Calculated properties

Formula, Space group, Case, Theory, Remark, Result
Pr6N5, C2/m, -, r²SCAN, -, volume 19.5 Å^3/atom
Sr2YNbO6, P21/c, -, "r²SCAN, from the elastic constants", -, polycrystalline longitudinal sound velocity 6.85 km/s; polycrystalline shear wave velocity vs 3.81 km/s; ΘD (elastic) 522 K
CaMg3Si4O12, C2, -, HSE06, -, formation energy from the elements -2.97 eV per atom
Co₃PtTe₈, C2/m, -, "Meep, on r²SCAN+rVV10", -, polarization extinction ratio (PER) of the wire grid at 365 nm 25.1 dB; pass-axis transmittance of the wire grid at 365 nm 65 %
ZnBe₂Se₃, Cc, -, TASK, -, "computed Eg,dir^TASK − Eg,fund^TASK 0.28 eV"
Na3HgF6, R3, (01-12) surface, r²SCAN+rVV10, -, surface energy σ 0.42 J m⁻²
Mg₂AlCr₃S₈, R3̄m, "temperature: 300, mass of: Al, mass: 114.8", "Boltzmann equation in the hybrid HSE06, with Al's mass set to 114.8", without scattering by spins, "direction-averaged lattice thermal conductivity κ_lat at 300 K from the HSE06 phonon BTE with one element's atomic mass altered 13.73 W m-1 K-1; maximum directional κ_lat at T = 300 K from the phonon BTE with HSE06 force constants and an artificial mass for one element 13.94 W m-1 K-1; lattice thermal conductivity along the least conductive direction at 300 K (BTE, HSE06, atomic mass of one element changed) 13.63 W m-1 K-1; lattice thermal conductivity anisotropy ratio κ_max/κ_min at 300 K (BTE, HSE06, one element's mass changed) 1.02; average isotopically pure lattice thermal conductivity at 300 K (BTE, HSE06, atomic mass of one element changed) 13.87 W m-1 K-1; a-axis lattice thermal conductivity at 300 K (BTE, HSE06, atomic mass of one element modified) 13.63 W m-1 K-1"
monoclinic PdSe₂, -, -, r²SCAN, -, highest principal lattice thermal conductivity (LTC) at 300 K from an r2SCAN phonon BTE calculation 11.47 W m-1 K-1; r2SCAN gain in phonon thermal conductivity at 300 K with all elements monoisotopic 4.2 %